{"compound": "orthorhombic Ag3Cu2AuIn2", "space_group": "Pmm2", "method": "LDA", "remark": "doubtful: it includes the strain energy of another functional's geometry", "formation energy referenced to the Pmm2 phases of Ag3Cu3In2 and Ag3Au3In2 [meV/atom]": -10.02}